Simulation summary

With r2SCAN+rVV10, we obtain for K2NaBAs2 [#12] a shortest B–As bond length of 1.87 Å, a shortest Na–As bond length of 2.93 Å and a shortest K–B bond length of 3.17 Å.

Calculations on Ta6NbIr [#65] with DFT-r2SCAN yield a NN Ta–Ta separation of 2.81 Å, a shortest Ta–Ir bond length of 2.82 Å and a shortest Ta–Nb bond length of 2.82 Å.

With DFT-r2SCAN, we obtain for Ag2Zn6Ga3 [P-1] a NN Zn–Zn separation of 2.59 Å, a shortest Zn–Ga bond length of 2.62 Å and a shortest Ag–Ga bond length of 2.64 Å.

Calculations on KYGeSe3 [#11] with r2SCAN+rVV10 yield a shortest Ge–Se bond length of 2.45 Å, a shortest Y–Se bond length of 2.82 Å and a shortest K–Se bond length of 3.28 Å.

With DFT-r2SCAN, we obtain for Sr2Te3O8 [#15] a shortest Te–O bond length of 1.85 Å and a shortest Sr–O bond length of 2.43 Å.

With r2SCAN+rVV10, we obtain for Ag3PdBr6Cl2 [C2/m] a shortest Ag–Cl bond length of 2.44 Å, a shortest Pd–Br bond length of 2.48 Å and a shortest Ag–Br bond length of 2.74 Å.

Calculations on BiSc2IrO8 [#65] with DFT-r2SCAN yield a shortest Ir–O bond length of 1.92 Å, a shortest Sc–O bond length of 2.06 Å and a shortest Bi–O bond length of 2.08 Å.

With r2SCAN+rVV10, we obtain for K4NaI5 [#166] a shortest Na–I bond length of 3.29 Å and a shortest K–I bond length of 3.48 Å.

Calculations on LiY6Al5 [#65] with DFT-r2SCAN yield a shortest Y–Al bond length of 3.06 Å and a shortest Li–Y bond length of 3.14 Å.

Calculations on KTlMn2Br6 [#15] with r2SCAN+U+rVV10 yield a shortest Mn–Br bond length of 2.47 Å, a shortest Tl–Br bond length of 3.21 Å and a shortest K–Br bond length of 3.28 Å.

Calculations on Ta5VW6 [#71] with DFT-r2SCAN yield a shortest V–W bond length of 2.74 Å and a shortest Ta–W bond length of 2.75 Å.

With r2SCAN+rVV10, we obtain for Ca4ScSe5 [#139] a shortest Sc–Se bond length of 2.77 Å and a shortest Ca–Se bond length of 2.85 Å.